Calculated properties

[PBEsol] YBi3O4Se2 (Amm2): bulk modulus B0 = 85 GPa
[PBEsol] tetragonal AuMoZr₂ (P4/mmm, no. 123): bulk modulus B0 = 155 GPa